{"formula": "BaNiCu2", "sg": "R-3m", "case": "(11-20) surface, 4.2 Å film", "xc": "DFT-PBEsol", "vacuum work function [eV]": 3.5}
{"formula": "(010)-oriented Ti3Nb surface", "sg": "Amm2", "case": "9.5 Å film", "xc": "DFT-r2SCAN", "vacuum work function [eV]": 3.3}
{"formula": "(11-20)-oriented Nb2CuCS2 surface", "sg": "P3m1", "case": "5.0 Å film", "xc": "HSEsol", "vacuum work function [eV]": 4.9}
{"formula": "La3Bi7", "case": "thin (010)-oriented layer, about 13 Å thick, with As for the outermost Bi", "xc": "DFT-HSE06", "vacuum work function [eV]": 3.2}